Simulation summary

tantalum(V) oxybromide in C2/m
functional: r²SCAN+rVV10
tantalum 5d occupation number per atom: 2.7
occupied Ta 5d band centre relative to the VBM: -3.17 eV
oxygen 2p occupation number per atom: 4.8
occupied O 2p band centre relative to the VBM: -3.19 eV
bromine 4p occupation number per atom: 5.2
occupied Br 4p band centre relative to the VBM: -1.61 eV

alpha-zirconium diiodide
functional: r²SCAN + SOC
r2SCAN band gap with spin-orbit coupling: 0.28 eV
measured: band gap 0.1 eV (α (β-MoTe2 type), approximate, electrical)

Fe3BO6 in Pnma
functional: r²SCAN+U
modulus of rigidity (G): 94.1 GPa
Young's modulus: 244 GPa
negative ratio of transverse to axial strain: 0.29
ρ: 4.74 g/cm^3
bulk modulus −V(∂P/∂V): 197 GPa
universal anisotropy factor A_U: 0.04

wesselsite (strontium copper tetrasilicate)
functional: r²SCAN+U
width of the fully spin-polarized energy window below the VBM: 0.61 eV
energy of the other spin channel's band edge above the conduction band minimum: 1.68 eV

La5Ni2Ge5 in C2/m
functional: r2SCAN
unscreened Drude plasma energy: 2.05 eV
lowest principal unscreened plasma frequency: 1.56 eV
energy of the lowest-lying plasmon: 13.46 eV
α_s (opaque sample): 48 %
visible light transmittance of a 10 nm film: 28 %
spectral extent of optical hyperbolicity: 0.00 eV

TaFe4Pd in F-43m
functional: r²SCAN + SOC
spin-only magnetisation: 1.36 T

Hf2TiNiPd3As4 in Pm
functional: r2SCAN
plasma frequency: 0.78 eV
√⟨v_F²⟩: 2.29 ×10⁵ m/s
ρλ: 196 ×10⁻¹⁶ Ω m²
lowest plasma frequency ω_p: 0.54 eV
ħω_p (max): 1.01 eV
resistivity–mean free path product along the best axis: 114 ×10⁻¹⁶ Ω m²

Ti3Nb3B4 in Amm2
functional: r2SCAN
average net Bader charge per Ti atom: 1.13 e
average net Bader charge per Nb atom: 0.78 e
average net Bader charge per B atom: -1.44 e

Sc3Ir2Zn3 in P-62m
functional: r2SCAN
spectral extent of optical hyperbolicity: 0.00 eV
mean interband ε″ (800–2500 nm): 48

Y3Mg3RhPt2 in P-62m
functional: r2SCAN
E_form: -0.89 eV/atom

TaNb14Fe in P4/mmm
functional: r2SCAN
E_form: 0.02 eV/atom

Li3Au4Al in I4/mmm
functional: r2SCAN
optical dielectric constant (real part, 633 nm): -22
dielectric loss factor ε″ at 633 nm wavelength: 17

La3Hg2 in I4/mmm
functional: r2SCAN
net magnetic moment μ: 0.31 μ_B/atom

AgIBr in P-1
functional: r²SCAN+rVV10
V_zz at the Br nucleus: -14.6 ×10²¹ V/m²
η of the EFG at Br: 0.82
magnitude of e²qQ/h at the Br site: 109 MHz
highest nuclear quadrupole resonance frequency of bromine: 60.5 MHz

Sc2RhGe in P2_1/m
functional: r2SCAN
E_form: -0.93 eV/atom

Li3PdGa3O8 in R-3m
functional: r²SCAN shifted to the HSE06 gap
static refractive index n(0): 2.03
high-frequency dielectric constant: 4.12
index of refraction n for 589 nm light: 2.09
long-wavelength Δn: 0.157
optical anisotropy Δn (589 nm): 0.178
V-number: 25

HfZr3Mo8 in R3m
functional: r2SCAN
modulus of rigidity (G): 63.5 GPa
Young's modulus: 172 GPa
negative ratio of transverse to axial strain: 0.36
ρ: 9.28 g/cm^3
bulk modulus −V(∂P/∂V): 199 GPa
universal anisotropy factor A_U: 0.06

Cs4AmO5 in I4
functional: HSE06
calculated electronic band gap: 2.26 eV

K2MgH2F2 in I4/mmm
functional: r2SCAN
E_form: -1.85 eV/atom

NaEuPO4 in Cmcm
functional: r²SCAN shifted to the HSE06 gap
index of refraction for a-polarized light (589 nm): 1.68
RI at 589 nm (along b): 1.68
index of refraction along c at a wavelength of 589 nm: 1.83

Pd3AuAl2 in P21/m
functional: r2SCAN
DOS(E_F): 0.22 per eV per atom

La8CoRuPt2 in P2/m
functional: r2SCAN
modulus of rigidity (G): 8.0 GPa
Young's modulus: 21.6 GPa
negative ratio of transverse to axial strain: 0.34
ρ: 7.05 g/cm^3
bulk modulus −V(∂P/∂V): 9.5 GPa
universal anisotropy factor A_U: 18

CeY2S5 in Cmcm
functional: r²SCAN+rVV10
Ce–S nearest-neighbor distance: 2.62 Å
Y–S nearest-neighbor distance: 2.65 Å

Ce2NiGa12 in P4/nbm
functional: r2SCAN
NN Ga–Ga separation: 2.44 Å
Ni–Ga nearest-neighbor distance: 2.48 Å
Ce–Ga nearest-neighbor distance: 3.16 Å